With binary-encounter-Bethe (BEB) theory on G0W0 levels//ωB97X-D3(BJ), we obtain for gaseous SiBr2 (name: dibromosilylene) (remark: not checked against measurements) an electron energy at the peak of the ionization cross section of 58 eV. Calculations on two adjacent substitutional O atoms on Te sites within the same Te layer of suspended single-layer 2H-MoTe2 with r2SCAN+rVV10 yield a most stable charge with Fermi level in mid gap of 0.00 e. With r2SCAN on HSE06 geometries, we obtain for N on Si's site next to S on Si's site in diamond cubic Si (Fd-3m) (charge 0, spin 1/2, about C3v symmetry, nucleus: Si with 1 S at 2.31 Å and 3 Si at 2.33 to 2.35 Å, with the most spin, mean of 3 alike) (remark: the cell is far too small for this state; sensitive to the k-mesh; the isotropic part lacks core polarization) an isotropic ²⁹Si hyperfine coupling a of -21.2 MHz and an axial ²⁹Si hyperfine coupling b (A∥ = a + 2b) of -6.11 MHz. Calculations on C_{O} in baddeleyite (zirconium dioxide) (on the O site with 3 Zr neighbours at a mean 2.09 Å, net spin 0 μB at charge +6 and 1 μB at charge +5) with DFT-r2SCAN (remark: it has rearranged away from the named sites; one charge is never the lowest (negative U); an unsure charge correction; this method missed its lab check) yield a transition level above valence band (+6/+5) of 2.19 eV and a transition level below conduction band (+6/+5) of 1.97 eV. With DFT-r2SCAN, we obtain for C on Si's site next to O on C's site in 4H-SiC (P63mc) (4H polytype, charge +1, Cs symmetry, local vibrational mode: the 3rd highest of 3, mostly of atoms other than the defect's C and O, in a phonon gap) (remark: its lab check passed, but had no case like this) a harmonic wavenumber of 702 cm-1. With r2SCAN on HSE06 geometries, we obtain for F on O's site next to Sr on Hf's site in HfO2 (Pca21) (charge 0, spin 1/2, on the O site with 3 Hf at a mean 2.10 Å, about C1 symmetry, nucleus: Hf with 7 O at 2.03 to 2.27 Å, 3.99 Å from the atom with the most spin) (remark: this charge is never the stable one; the electron may be partly the host's own) a net spin on the atom (in its Voronoi cell) of 0.008 electrons. With LAK ΔSCF on r2SCAN geometries, we obtain for a Ga atom (neighbours O at 1.82, 1.85, 1.96 and 1.97 Å; nearest metal Ga at 3.14 Å; 3.32 Å from the defect) at an O vacancy (charge +2; the missing O was bonded to 3 Ga; nearest metals Ga at 1.6 Å, Ga at 2.5 Å, Ga at 2.7 Å, Ga at 3.2 Å and Ga at 3.3 Å) in amorphous-phase Ga2O3 (remark: not checked against measurements; a learned potential made the glass; without the cell's charged background, about 0.2 eV higher per unit of positive charge) a core-level Ga 2p binding-energy shift (relative to its element's mean in the defect-free film) of 0.61 eV. Calculations on the (Al_{Si}–H_{i}) defect complex in alpha-quartz silicon dioxide (net spin 1 μB at charge +1 and 0 μB at charge 0) with r2SCAN + one-dimensional multiphonon theory with HSE06 coupling (remark: one charge would lose its carrier to a band; depends on the cell's size; such values missed their lab check badly, and real capture can be far faster) yield a direct multiphonon capture cross-section at 300 K (hole capture at charge 0) of 1.1e-18 cm². Calculations on an O atom (bonded to 2 Ga and 1 Zn; 3.50 Å from the defect) at interstitial H (charge -1; as a hydroxyl; nearest metals Ga at 2.3 Å, Ga at 2.5 Å, Ga at 2.6 Å, Zn at 2.6 Å and In at 2.6 Å) in amorphous indium gallium zinc oxide with an atomic ratio of In:Ga:Zn = 2:1:2 with DFT-r2SCAN (remark: such values missed their lab check; a learned potential made the glass; metals trap two of the electrons, and in HSE06 such forms are almost never as stable as charge +1; includes a lasting rearrangement of the glass) yield a quadrupole coupling C_Q of ¹⁷O of 4.32 MHz and a field-gradient asymmetry η of 0.88. Calculations on a regular Zr-O bond near the interface of monoclinic ZrO2(001) on amorphous SiO2 (0.3 Å into the monoclinic ZrO2 from interface 1, total charge 0, reaction: Zr-O + H2 → Zr-H + H-O) with RPBE + transition-state theory with a kT/h prefactor (remark: one path at one site in one model; not checked against measurements) yield a log10 of the zero-point-corrected forward rate per second (at 125 °C) of -8.8, a log10 of the zero-point-corrected forward rate per second (at 400 °C) of 0.3, a log10 of the zero-point-corrected reverse rate per second (at 125 °C) of 7.4 and a log10 of the zero-point-corrected reverse rate per second (at 400 °C) of 9.9. Calculations on the band of the in-plane vibration of H bonded to three Rh (the higher in wavenumber of 2 such; one mode per cell) at the reacting site before the step F* + H* → HF (earlier: HF dissociates at a bond to H) on bare Rh(111) (1.0 nm² cell) with r2SCAN+rVV10 (remark: not checked against measurements) yield an infrared intensity (per cell, field normal to the surface) of 0.0 km/mol. With r2SCAN+rVV10//rev-vdW-DF2, we obtain for the TiSi2(131) surface step Ti(CH3)Cl3(ad) → Ti(CH3)Cl2(ad) + Cl(ad) (Strukturbericht C54, Si/Ti-terminated, cell edges a < b < c) (remark: this method puts whole depositions too far uphill) a reaction energy (each species adsorbed separately) of -1.00 eV.